Calculated properties

The (11-20) surface of KNaPH (P3m1) (12.4 Å film) was studied in PBEsol, where its calculated direct gap E_g,dir equals 1.052 eV. Cd substituting for Zn (6-fold site) in ZrNiZn3 (P-1) (1 in 18) was studied in r²SCAN+rVV10, where its electronic DOS in a window of about ±0.4 eV centered on the Fermi energy equals 0.528 states/eV per atom. Within rSCAN, the (1 1 0) surface plane of cesium barium iridium hydride CsBaIrH6 (F-43m) (thickness t = 8.8 Å) (remark: doubtful: it includes the strain energy of another functional's geometry) is found to have a specific surface energy of 0.3 J m-2. Neutral manganese on the lithium site in LiMnPO5 (P-1) (32-atom simulation cell) was studied in mBEEF, where its net magnetic moment of the simulation cell (spin only) equals 4 Bohr magnetons and its maximum spin magnetic moment on a single atom equals 4.519 Bohr magnetons. Within SOGGA, the (0 0 1) surface plane of Pt4In intermetallic (Imma) (thickness t = 20.8 Å) is found to have an electronic DOS in a window of about ±0.2 eV centered on the Fermi energy of 0.781 states/eV per atom. Within r2SCAN, Fe2CoNi5 intermetallic (Pbam) is found to have a lattice constant a of 4.980 angstrom, a lattice constant b of 9.969 angstrom and a lattice parameter c of 3.497 angstrom. Within PBEsol, Sr2SiO4 (Fddd) is found to have a CBM effective mass of 0.42 m0. Experimentally, NbS2 (phase not stated) has a formation enthalpy of -356 kJ/mol (298.15 K). NbS2 (niobium(IV) sulfide) (P-6m2) was studied in HSE06+D3(BJ) (remark: doubtful: it includes the strain energy of another functional's geometry), where its ΔE_f equals -1.2 eV atom⁻¹.